Q: What does r2SCAN give for Cu₂Eu₃P₂N (space group No. 166)?
A: The V/N is 19 Å3/atom.

Task: estimate the r²SCAN fit to orders result for TiCrNi₂O₆ (space group No. 146) (transition: Curie).
Answer: Curie–Weiss temperature ΘCW from exchange parameters fitted to magnetic orderings -279 K

Q: What does r²SCAN+U give for Na4FeOF4 (space group P21/m)?
A: The calculated smallest valence-to-conduction band separation at the same k-point is 2.33 eV.

Task: estimate the r²SCAN+rVV10 result for ThTeSe (space group No. 166).
Answer: magnetization M 0.0 μB/atom